NiAs-type BaO
functional: DFT-LDA
atomic volume: 19.3 A^3/atom

Li2PbI4 (lithium lead iodide) in C2/m
functional: r2SCAN meta-GGA
calculated direct gap Eg,dir: 3.249 eV

ThSi2-type YSi2 in I41/amd, +3% biaxial strain in the (110) plane
functional: optB88-vdW
remark: without LO-TO splitting
highest Γ-point phonon frequency: 370 1/cm

BeCu2GeS4 in I-42m
functional: DFT-LDA
bulk modulus B: 99 GPa